Computed values

Crystal; Case; Functional; Remark; Shortest bond length C-H [Å]; Longest bond length C-H [Å]; Bond length C-N [Å]; Height above the adsorbate-free surface's top heavy atom [Å]
α-cristobalite SiO2(101) with 4.9 single silanols per nm²; "C atom (in C7H12HfNO2; bonded to 3 H and N; one of 2 alike) of the adsorbed product of the step O-Hf(C5H5)(NMe2)2* + H2O2 → O-Hf(C5H5)(NMe2)(OOH)* + HNMe2 (earlier: HfCp(NMe2)3 binds at O-H and loses NMe2 as HNMe2), coverage 0.61 per nm²"; r2SCAN+rVV10; the product may have lower forms; 1.09; 1.10; 1.46; 3.3